Task: estimate the PET-OMat-S (machine-learned potential) result for Br1 Cl2 Cs1 Ge1 (space group P4/mmm, no. 123).
Answer: minimum optical phonon frequency ω_min at the Γ point (imaginary modes negative) -157.1 1/cm

Task: estimate the PET-OMAD-S+D3(BJ) (machine-learned potential) result for trigonal Te (space group P3121, no. 152) (+3.6% biaxial strain in (0001), no Poisson relaxation).
Answer: minimum optical phonon frequency ω_min at the Γ point (imaginary modes negative) 47.97 1/cm